r²SCAN+rVV10 run on triclinic C20H11Br2NO2 in P-1, #2 finished: hole effective mass at 3° from the b axis = 4.5 m_0